Simulation summary

germanium dangling bond with two Si back-bonds and one Ge back-bond near the SiO2/Si0.5Ge0.5(001) interface, Si0.5Ge0.5 relaxed, 1.4 Å into the Si0.5Ge0.5 from interface 1, total charge 0, reaction: Ge-H + H2O → Ge-OH + H2 by RPBE (remark: one path at one site in one model; not checked against measurements) -> initial-state energy relative to the isolated neutral passivated site and gas-phase H2O 0.63 eV, energy at the top of the reaction barrier, taking the isolated uncharged passivated site plus H2O in vacuum as zero 1.89 eV, final-state energy EFS measured from the neutral passivated site and gas-phase H2O at infinite separation 1.02 eV